The (7 -1 1) surface of Pt in Fm-3m (unreconstructed, vicinal to (100)) was studied in PBEsol (remark: not checked against measurements), where its WF equals 5.7 eV.